Ta3Ca2Na2O10 in #139 | r2SCAN meta-GGA | a-axis length 3.950 Å | lattice parameter c 28.389 Å; vs experiment: a = 3.887, c = 28.655 Å (Ruddlesden-Popper n = 3)
4H-SiC:Sb (P63mc, [Sb] = 1.3×10²¹ cm⁻³, 2.78% of C sites), neutral dopants periodically arranged on hexagonal sites (4 Si neighbors, symmetry 3m), undoped lattice constants from r2SCAN, SOC omitted | HSE06 on r2SCAN geometries (remark: not checked against measurements; another form is close in energy, and other methods may prefer it) | dopant scattering strength for electrons 0.40 eV from the band edge at scattering vector 0.79 Å⁻¹, as rms matrix element times cell volume 100 eV Å³
interstitial O atom in the vicinity of the a-HfO2/a-In3GaZn2O8 interface, 1.0 Å into the amorphous HfO2 from interface 1, bonded to 1 In + 2 O at charge +2, bonded to 1 Hf + 1 In + 1 Zn at charge -2 | TASK (remark: one site in one model; the same calculation in HSE06 missed its lab check) | spacing of the (q/q−1) and (q+1/q) charge transition levels, U_eff = ε(q/q−1) − ε(q+1/q), at q = +1 1.69 eV | spacing of the (q/q−1) and (q+1/q) charge transition levels, U_eff = ε(q/q−1) − ε(q+1/q), at q = 0 0.44 eV | spacing of the (q/q−1) and (q+1/q) charge transition levels, U_eff = ε(q/q−1) − ε(q+1/q), at q = -1 -0.33 eV
single gas-phase pair of neutral S and La atoms, b = 0 trajectory on the lowest electronic state found, as a function of relative translational energy | scalar-relativistic PBE0 (remark: not checked against measurements) | distance of closest approach at 1 eV 1.772 Å | distance of closest approach at 3 eV 1.720 Å | distance of closest approach at 10 eV 1.594 Å | distance of closest approach at 30 eV 1.398 Å | distance of closest approach at 100 eV 1.120 Å | distance of closest approach at 300 eV 0.838 Å
the aqueous cleavage of the Mo-O bond of MoO2(OH)-OMoO2OH (a cluster model of MoO3) by HO2⁻ (keeping its O-O bond), 3 further explicit waters, etchant at 1 mol/L, a path on which the metal first binds the new group | PBE0-D3(BJ)/SMD//B3LYP-D4 (remark: this method missed its lab check; the vibrations don't confirm a saddle; the metal has fewer neighbors than in many solids, so may react far more easily than its film; the metal may hold too few waters; ωB97M-V's barriers on metals are below measured ones; forms with a further bridge, which can be much lower, were left out) | Δ‡G at 25 °C (greatest increase from the reactants or any preceding local minimum) 58.0 kJ/mol | log10(k_Eyring/s⁻¹) per bond at 25 °C with 1 mol/L etchant 2.6
ordered Hf0.5Zr0.5O2 in #65, La atom occupying a Hf lattice site | r2SCAN with HSE06 band edges (remark: a further charge may be stable; this method missed its lab check) | maximum stable charge state, q_max 0.00 e | lowest stable net charge -1 e
GaN(10-10) clean surface, neutral Ca atom on Ga's site, 1.32 nm² simulation cell | rev-vdW-DF2//r2SCAN+rVV10 (remark: r2SCAN+rVV10 missed its lab check) | E_seg(6→2), negative = favourable -0.35 eV | E_seg(6→3), negative = favourable -0.55 eV | fourth-layer segregation energy, referenced to the sixth layer, negative if favourable -0.13 eV
non-crystalline In–Ga–Zn oxide with [In]:[Ga]:[Zn] = 1:2:1, O atom (bonded to 1 In and 3 Zn; 2.60 Å from the defect) at an O vacancy holding one H (charge +1; as H on metal; the missing O was bonded to 1 In, 2 Ga and 1 Zn; nearest metals Ga at 1.8 Å, Ga at 2.1 Å, In at 2.2 Å, Zn at 2.4 Å and Zn at 3.6 Å) | HSE06 on r2SCAN geometries (remark: such values missed their lab check; a learned potential made the glass; the sign means little, as η is near 1) | ¹⁷O quadrupole coupling C_Q (eQV_zz/h) -0.85 MHz